Simulation summary

In experiments on VO5S (α, P4/n), the density is 3.36 g/cm³ (powder, X-ray density). At the r2SCAN+U level, triclinic VO₅S in P1̄ shows an E_hull of 20 meV atom⁻¹ and a crystal density of 3.02 g cm⁻³.
At the r2SCAN+rVV10 level, monoclinic C₁₂N₂F₁₀ in C2/c shows an E_hull of 383 meV atom⁻¹, an atomization energy per atom of 5.31 eV per atom and a crystal density of 2.26 g cm⁻³.